First-principles data

orthorhombic Co2MnNiB2 (cobalt manganese nickel boride) (space group Fmm2, orthorhombic) by PBEsol => average volume per atom 8.7 Å³ per atom
monoclinic CaAs2 (calcium arsenide) (space group P21/m, monoclinic) by r2SCAN => average volume per atom 23.2 Å³ per atom
trigonal Zn7MgS4Se4 (space group P3m1, trigonal) by PET-OMat-S (machine-learned potential) (remark: without LO-TO splitting) => highest phonon wavenumber at q = 0 (without LO–TO splitting) 367 cm⁻¹
orthorhombic Pd3Cu2Ge (palladium copper germanide) (space group Cmmm, orthorhombic) by r2SCAN => bulk modulus B0 170 GPa
monoclinic LiHF (space group C2/m, monoclinic) by PBEsol+D4 => lowest zone-center optical phonon frequency (negative if imaginary) 176.4 cm⁻¹, ⟨ε∞⟩ 1.986, zero-frequency electronic refractive index (directional average) 1.409
SrAu2MgSn (space group I-4m2) by PET-MAD-S 1.6 (machine-learned potential) => formation energy from the elements -0.68 eV/atom
In3Ga4SbAs6 (space group Cm) by HISS => calculated Eg (direct) 0.768 eV, directionally averaged hole effective mass (harmonic mean) 0.142 m₀
tetragonal K2GeF2Cl4 (space group I4/mmm, tetragonal) by HSE06 => calculated Eg (direct) 4.562 eV